[rev-vdW-DF2//r2SCAN+rVV10] a-SiO2 (4.1 OH/nm²), reaction O-H* + Ru(acac)3 → O-Ru(acac)2* + Hacac (Ru(acac)3 = tris(acetylacetonato)ruthenium) at a full inhibitor layer of acetic acid (bound by AcOH + OH* → C2H3O2* + H2O; 3.4 per nm²), less one molecule per cell,, 1.45 nm² supercell (remark: not checked against measurements; one patch of a glass that a learned potential made; the slab has a lower form; the top may be a constrained point on the way into the layer): apparent activation energy relative to the separated reactants = 0.74 eV
[optB88-vdW//r2SCAN+rVV10] bare ruthenium(0001), reaction HfCp(NMe2)3 → Hf(C5H5)(NMe2)2* + NMe2* (HfCp(NMe2)3 = (cyclopentadienyl)tris(dimethylamido)hafnium) at a full inhibitor layer of isopropanol (bound by iPrOH → C3H7O* + ½ H2; 3.8 per nm²), 1.57 nm² supercell (remark: not checked against measurements; from a constrained structure, not a true saddle; the inhibitors move aside, over an unknown barrier): apparent activation energy relative to the separated reactants = 1.99 eV, activation energy from the adsorbed state = 2.81 eV, inhibitor-induced shift in transition-state energy (inhibited minus uninhibited surface, each at its best site) = 3.69 eV
[optB88-vdW//r2SCAN+rVV10] bare molybdenum(110), reaction Mo(PhEt)2 → Mo(PhEt)* + PhEt* (Mo(PhEt)2 = bis(ethylbenzene)molybdenum), 1.12 nm² supercell (remark: r2SCAN+rVV10 missed its lab check on barriers; a higher saddle may lie on the way; a structure isn't fully relaxed; crowded by its periodic images; the saddle may be that of another motion): apparent activation energy relative to the separated reactants = -2.93 eV
[r2SCAN on r2SCAN+rVV10 geometries] amorphous SiOₓ with x = 1.5 (modelled as Si44O66), reaction Si-Si + NH3 → Si-NH2 + H-Si of one molecule with one Si-Si bond, at one 2.36 Å bond picked for a low product, with the attacked Si bonded to 2 O and 2 Si, and the leaving Si to 2 O and 2 Si at angles of 97°, 115° and 117° to the bond (remark: barely checked against measurements; the glass is a bond-switching model; other bonds change too; probably about 0.2 eV too low, to judge by coupled cluster on molecules): E(TS) − E(free molecule) − E(empty glass) = 3.12 eV, transition-state energy above the molecule's lowest state beside the bond = 3.57 eV